DFT results

## ZrMoCoSi<sub>2</sub> (space group I-4m2, tetragonal), biaxial ε<sub>∥</sub> = -0.5%, (001) plane
PBEsol results
DOS within ~0.2 eV of E<sub>F</sub>: 0.934 states/eV per atom
spin polarization near the Fermi level: -29.25 %
largest atomic spin magnetic moment: 0.767 Bohr magnetons
strain-induced change in total energy: 0.467 meV/atom
mean biaxial stress (tension positive): -1.062 GPa